r2SCAN ΔSCF gives an Y–Y defect pair (Y(Zr)–Y(Hf)) in ordered Hf0.5Zr0.5O2 (space group Pc, No. 7) (polar orthorhombic phase, Hf and Zr in alternate (001) planes, charge 0, atom: Y with 8 O at 2.15 to 3.03 Å, part of the defect) (remark: such values missed their lab check, which had only other elements) an Y 3d core-level binding energy shift relative to substitutional Y on the Hf site in charge state -1 of 0.12 eV, an initial-state contribution to the Y 3d core-level shift relative to substitutional Y on the Hf site in charge state -1 of 0.10 eV and a final-state relaxation contribution to the Y 3d BE shift (reference: Y on the Hf sublattice at charge -1) of 0.02 eV.